Simulation summary

Q: What does r2SCAN+U give for CaLa2Cr2Ti2O12 in C2?
A: The maximum spin moment within an atomic sphere is 1.63 μ_B and the total energy of the lowest non-AM ordering minus that of the lowest AM ordering is -10 meV per magnetic atom.

Q: What does r²SCAN give for AgAlF5 in Immm?
A: The maximum spin moment within an atomic sphere is 0.61 μ_B.

Q: What does r2SCAN+U give for Ba<sub>3</sub>Fe<sub>2</sub>RhO<sub>9</sub> in P-3m1?
A: The maximum spin moment within an atomic sphere is 3.82 μ_B.

Task: estimate the r2SCAN+U result for Sr<sub>4</sub>Nb<sub>3</sub>VO<sub>12</sub> in Im-3m.
Answer: maximum spin moment within an atomic sphere 1.80 μ_B

Q: What does r²SCAN give for Zr<sub>4</sub>Fe<sub>7</sub>Ge<sub>6</sub> in Im-3m?
A: The maximum spin moment within an atomic sphere is 2.53 μ_B.

Q: What does r²SCAN give for NbCoNiIn in F-43m?
A: The maximum spin moment within an atomic sphere is 1.58 μ_B.

Task: estimate the r2SCAN+U result for thortveitite-type Ni<sub>2</sub>As<sub>2</sub>O<sub>7</sub>.
Answer: maximum spin moment within an atomic sphere 1.73 μ_B

Task: estimate the r²SCAN result for Sc<sub>2</sub>Co in I4/mcm.
Answer: maximum spin moment within an atomic sphere 0.87 μ_B